Simulation summary

* AgCu [P4/nmm], (100)-oriented surface, 8.5 Å film: HSE06 work function 4.17 eV
* Bi2AsS [R-3m], (11-20)-oriented surface, 6.0 Å film: PBEsol work function 4.46 eV
* Sc4Co2Cu [R-3m], (10-11) surface, 11.2 Å film: r²SCAN+rVV10 work function 3.11 eV
* MgNb2Ir2 [P4/mbm], (100)-oriented surface, 3.8 Å film: HSE06 work function 4.20 eV
* marcasite-type NiAs2, (100)-oriented surface, 4.7 Å film: r2SCAN work function 4.93 eV
* Hf2PSe2 [R-3m], sheet, 1 layer: LDA (remark: doubtful) work function 5.51 eV
* CoAuIn3 [P3m1], (11-20) surface, 6.7 Å film: HSE06 work function 4.33 eV
* Sc3RuAg2, (110) slab, about 9 Å thick (on the ordered crystal's own axes), with Cu for the outermost Ag: HSE12 work function 3.48 eV